Computed values

| Crystal | Symmetry | Case | Theory | Remark | Result |
|---|---|---|---|---|---|
| MoRu3 | P-6m2, #187 | carbon interstitial | r²SCAN | - | binding energy of one added C atom -0.31 eV; volume that one added C atom takes up 7.0 Å³; change of the cell's net moment with one C atom added 0.00 μB |
| Mn3Ru | Cmcm, #63 | (110) slab | r²SCAN | - | work function 4.24 eV |
| TbMn6Ge6 | P6/mmm, #191 | - | r²SCAN | 4f moments left out | net moment 0.00 μB per atom |
| orthorhombic silver indium disulfide | - | (110) slab | r²SCAN | - | surface energy 0.43 J/m² |